First-principles data

We ran HISS on hexagonal FeSi (P6/mmm, #191) (with the lattice vectors of FeGe) and found that its density of states within about 0.2 eV of the Fermi energy is 0.251 states/eV per atom, its spin polarisation of the electronic states near the Fermi level is 1.64 % and its largest local spin magnetic moment μ_spin is 2.988 μ_B. We ran HSE06 on trigonal CuTiB (P-3m1, #164) and found that its density of states within about 0.2 eV of the Fermi energy is 0.311 states/eV per atom. When orthorhombic CdPd2Ca2 (Immm, #71) is calculated with PBEsol, the density of states within about 0.2 eV of the Fermi energy is 0.407 states/eV per atom, the direction-averaged Drude plasma frequency is 5.104 eV and the mean ρ_0 × λ over crystal directions is 13.83 10⁻¹⁶ Ω m². When tetragonal ordered Ta1.5Nb0.5W (P4/mmm, #123) is calculated with rev-vdW-DF2, the density of states within about 0.2 eV of the Fermi energy is 0.949 states/eV per atom. We ran r2SCAN on orthorhombic GaCuLa2 (Pmm2, #25) and found that its density of states within about 0.2 eV of the Fermi energy is 0.727 states/eV per atom, its average v_F is 2.993 10⁵ m/s, its direction-averaged Drude plasma frequency is 2.964 eV and its mean ρ_0 × λ over crystal directions is 21.27 10⁻¹⁶ Ω m². When cubic Ti3Te (Pm-3n, #223) is calculated with r2SCAN, the density of states within about 0.2 eV of the Fermi energy is 1.438 states/eV per atom. When trigonal MoRu2TiN4 (P3m1, #156) is calculated with MS-B86bl, the density of states within about 0.2 eV of the Fermi energy is 0.681 states/eV per atom. We ran HSEsol on NbVRuC (P-6m2) and found that its density of states within about 0.2 eV of the Fermi energy is 0.492 states/eV per atom. When tetragonal CuPtMg2 (I4/mmm, #139) (with the lattice vectors of Mg2PtPd) is calculated with HSE06, the density of states within about 0.2 eV of the Fermi energy is 0.276 states/eV per atom and the average v_F is 11.66 10⁵ m/s. When tetragonal CuRhLa2C (P4/mmm, #123) (with the lattice vectors of La2RhAuC) is calculated with HSE06, the density of states within about 0.2 eV of the Fermi energy is 0.356 states/eV per atom. We ran PBEsol on hexagonal InAuY (P-62m, #189) (with the lattice vectors of YPdIn) (remark: doubtful) and found that its density of states within about 0.2 eV of the Fermi energy is 0.323 states/eV per atom. When TiAu4 (I4/m) is calculated with WC, the density of states within about 0.2 eV of the Fermi energy is 0.699 states/eV per atom.